Within DFT (PBEsol), wurtzite Al0.75Sc0.25N with 2.08% Gd on the cation sublattice (stress-free, one quasi-random Al35Sc12GdN48 cell, uniform polarization reversal through the layered hexagonal structure) is found to have a P_s along c (ΔP/2) of 114.8 μC/cm2.
Within r2SCAN+rVV10, wurtzite GaN with Sc on 50% of the cation sites ((0001) film at +2% biaxial strain, one quasi-random Ga24Sc24N48 cell, uniform polarization reversal through the layered hexagonal structure) is found to have a P_s along c (ΔP/2) of 81.9 μC/cm2, a mean anion shift relative to the cation sublattice of 0.798 Å and an anion effective charge Z_eff averaged over its displacement of -3.24 e.
wurtzite Al0.83Sc0.17N with 33.3% Ga on the cation sublattice (stress-free, one quasi-random Al24Ga16Sc8N48 cell, uniform polarization reversal through the layered hexagonal structure) was studied in DFT (PBEsol), where its P_s along c (ΔP/2) equals 125.4 μC/cm2.
Within DFT-LDA, wurtzite Al0.67Sc0.33N with Ga on 33.3% of the cation sites (stress-free, one quasi-random Sc16Al16Ga16N48 cell, uniform polarization reversal through the layered hexagonal structure) is found to have a P_s along c (ΔP/2) of 115.6 μC/cm2.
Within r2SCAN+rVV10, wurtzite Ga0.75Sc0.25N with Gd on 8.33% of the cation sites (stress-free, one quasi-random Ga32Sc12Gd4N48 cell, uniform polarization reversal through the layered hexagonal structure) is found to have a P_s along c (ΔP/2) of 113.3 μC/cm2, a mean anion shift relative to the cation sublattice of 1.174 Å and an anion effective charge Z_eff averaged over its displacement of -3.01 e.
Within DFT-LDA, wurtzite Al0.67Sc0.33N with 4.17% Gd on the cation sublattice (stress-free, one quasi-random Al30Sc16Gd2N48 cell, uniform polarization reversal through the layered hexagonal structure) is found to have a P_s along c (ΔP/2) of 104.0 μC/cm2.
wurtzite Al0.67Sc0.33N with 8.33% B on the cation sublattice ((0001) film at -3% biaxial strain, one quasi-random Al28Sc16B4N48 cell, uniform polarization reversal through the layered hexagonal structure) was studied in r2SCAN meta-GGA, where its P_s along c (ΔP/2) equals 119.5 μC/cm2.
Within DFT (PBEsol), wurtzite Al0.75Sc0.25N with 16.7% Y on the cation sublattice ((0001) film at 0% biaxial strain, one quasi-random Al28Sc12Y8N48 cell, uniform polarization reversal through the layered hexagonal structure) is found to have a P_s along c (ΔP/2) of 97.6 μC/cm2.